Formula & Case & Method & Remark & Result \\
\hline
the gas-phase reaction TeMe(iPr) → TeMe + iPr & - & PBE0-D3(BJ) & spin-orbit coupling is treated only roughly & bond dissociation enthalpy at 298 K 195.1 kJ/mol; reaction entropy at 298 K and 1 bar 172 J/(mol K) \\
gas-phase reaction W(CO)5 → W(CO)4 + CO & - & ωB97M(2)//PBE0-D3(BJ) & this method missed its lab check & bond dissociation enthalpy at 298 K 187.3 kJ/mol \\
the gas-phase reaction TaCl3(NH2)2 → TaCl3(NH2) + NH2 & - & r2SCAN-D4//PBE0-D3(BJ) & not checked against measurements & bond dissociation enthalpy at 298 K 349.6 kJ/mol \\
the gas-phase reaction Ir(MeCp)(C2H4)2 → Ir(MeCp)(C2H4) + C2H4 & - & CCSD(T)//PBE0-D3(BJ) & not checked against measurements & bond dissociation enthalpy at 298 K 199.1 kJ/mol \\
the gas-phase reaction AsMe2Et → AsMe2 + Et & - & r2SCAN-D4//PBE0-D3(BJ) & - & bond dissociation enthalpy at 298 K 235.4 kJ/mol \\
the gas-phase reaction Zr(NMe2)4(OMe2) → Zr(NMe2)4 + Me2O & - & r2SCAN-D4//PBE0-D3(BJ) & not checked against measurements & bond dissociation enthalpy at 298 K 40.2 kJ/mol \\
gas-phase reaction SbEt → Sb + Et & - & CCSD(T)//PBE0-D3(BJ) & - & bond dissociation enthalpy at 298 K 185.9 kJ/mol \\
gas-phase reaction Ti(vinyl)(NMe2)3 → Ti(NMe2)3 + vinyl & - & ωB97M(2)//PBE0-D3(BJ) & not checked against measurements & bond dissociation enthalpy at 298 K 322.1 kJ/mol \\
gas-phase reaction GaMe2(SH) → GaMe2 + SH & - & ωB97M-V//PBE0-D3(BJ) & not checked against measurements & bond dissociation enthalpy at 298 K 372.4 kJ/mol; Δ_rG (298 K, 1 bar) 329 kJ/mol; Δ_rG (500 K, 1 bar) 300 kJ/mol; Δ_rG (700 K, 1 bar) 271 kJ/mol \\
gas-phase reaction Ru(tfac)2 → Ru(tfac) + tfac & tfac: trifluoroacetylacetonato & r2SCAN-D4//PBE0-D3(BJ) & not checked against measurements; a ground state's spin is unsure & bond dissociation enthalpy at 298 K 462.3 kJ/mol \\
gas-phase reaction GaBr3(thf) → GaBr3 + THF & thf: tetrahydrofuran & PBE0-D3(BJ) & this method missed its lab check & bond dissociation enthalpy at 298 K 102.3 kJ/mol; reaction entropy at 298 K and 1 bar 164 J/(mol K) \\
gas-phase reaction Ti(NHMe)(OMe)3 → Ti(OMe)3 + NHMe & - & ωB97M(2)//PBE0-D3(BJ) & not checked against measurements & bond dissociation enthalpy at 298 K 313.8 kJ/mol \\
gas-phase reaction GaH2(NEt2) → GaH2 + NEt2 & - & PBE0-D3(BJ) & not checked against measurements & bond dissociation enthalpy at 298 K 317.5 kJ/mol; reaction entropy at 298 K and 1 bar 174 J/(mol K) \\
gas-phase reaction BiH2(OSiMe3) → BiH2 + OSiMe3 & - & PBE0-D3(BJ) & not checked against measurements & bond dissociation enthalpy at 298 K 283.9 kJ/mol; reaction entropy at 298 K and 1 bar 162 J/(mol K) \\
gas-phase reaction ZnMe(CF3) → ZnMe + CF3 & - & ωB97M(2)//PBE0-D3(BJ) & the same calculation in ωB97M-V missed its lab check & bond dissociation enthalpy at 298 K 317.0 kJ/mol \\
gas-phase reaction GeH3(CF3) → GeH2(CF3) + H & - & CCSD(T)//PBE0-D3(BJ) & - & bond dissociation enthalpy at 298 K 361.4 kJ/mol \\
gas-phase reaction PCl2Br → PCl2 + Br & - & CCSD(T)//PBE0-D3(BJ) & - & bond dissociation enthalpy at 298 K 250.2 kJ/mol \\
gas-phase reaction ReCp(CO)2(PEt3) → ReCp(CO)2 + PEt3 & - & CCSD(T)//PBE0-D3(BJ) & not checked against measurements & bond dissociation enthalpy at 298 K 305.3 kJ/mol \\
the gas-phase reaction ZrF3(OH) → ZrF3 + OH & - & PBE0-D3(BJ) & not checked against measurements & bond dissociation enthalpy at 298 K 524.6 kJ/mol; reaction entropy at 298 K and 1 bar 144 J/(mol K) \\
gas-phase reaction IrCl3 → IrCl2 + Cl & - & PBE0-D3(BJ) & not checked against measurements; spin-orbit coupling is treated only roughly & bond dissociation enthalpy at 298 K 249.5 kJ/mol; reaction entropy at 298 K and 1 bar 103 J/(mol K) \\
the gas-phase reaction GeH3(NHMe) → GeH3 + NHMe & - & PBE0-D3(BJ) & not checked against measurements & bond dissociation enthalpy at 298 K 307.0 kJ/mol; reaction entropy at 298 K and 1 bar 160 J/(mol K) \\
gas-phase reaction AlH2(OH) → AlH2 + OH & - & CCSD(T)//PBE0-D3(BJ) & not checked against measurements & bond dissociation enthalpy at 298 K 543.6 kJ/mol \\
the gas-phase reaction Si(NMe2)3(OSiH3) → Si(NMe2)3 + OSiH3 & - & ωB97M(2)//PBE0-D3(BJ) & not checked against measurements & bond dissociation enthalpy at 298 K 587.9 kJ/mol \\
gas-phase reaction SeMeCl → SeMe + Cl & - & CCSD(T)//PBE0-D3(BJ) & - & bond dissociation enthalpy at 298 K 249.8 kJ/mol \\
the gas-phase reaction Bi(SiMe3)3 → Bi(SiMe3)2 + SiMe3 & - & CCSD(T)//PBE0-D3(BJ) & not checked against measurements & bond dissociation enthalpy at 298 K 240.2 kJ/mol \\
the gas-phase reaction GaF2Cl → GaF2 + Cl & - & PBE0-D3(BJ) & not checked against measurements & bond dissociation enthalpy at 298 K 395.3 kJ/mol; reaction entropy at 298 K and 1 bar 132 J/(mol K) \\
gas-phase reaction GaH2(SiH3) → GaH2 + SiH3 & - & CCSD(T)//PBE0-D3(BJ) & not checked against measurements & bond dissociation enthalpy at 298 K 289.8 kJ/mol \\
gas-phase reaction LaCp2(hmds) → LaCp2 + hmds & hmds: bis(trimethylsilyl)amido & ωB97M-V//PBE0-D3(BJ) & not checked against measurements & bond dissociation enthalpy at 298 K 481.1 kJ/mol; Δ_rG (298 K, 1 bar) 418 kJ/mol; Δ_rG (500 K, 1 bar) 372 kJ/mol; Δ_rG (700 K, 1 bar) 326 kJ/mol \\
gas-phase reaction NiBr → Ni + Br & - & ωB97M-V//PBE0-D3(BJ) & a ground state's spin is unsure & bond dissociation enthalpy at 298 K 318.0 kJ/mol; Δ_rG (298 K, 1 bar) 289 kJ/mol; Δ_rG (500 K, 1 bar) 269 kJ/mol; Δ_rG (700 K, 1 bar) 248 kJ/mol \\
gas-phase reaction Zr(OH)4 → Zr(OH)3 + OH & - & PBE0-D3(BJ) & not checked against measurements & bond dissociation enthalpy at 298 K 504.3 kJ/mol; reaction entropy at 298 K and 1 bar 125 J/(mol K) \\
the gas-phase reaction AlH2(NHtBu) → AlH2 + NHtBu & - & r2SCAN-D4//PBE0-D3(BJ) & not checked against measurements & bond dissociation enthalpy at 298 K 402.1 kJ/mol \\
the gas-phase reaction TiCl2(OH)2 → TiCl(OH)2 + Cl & - & ωB97M(2)//PBE0-D3(BJ) & - & bond dissociation enthalpy at 298 K 392.3 kJ/mol \\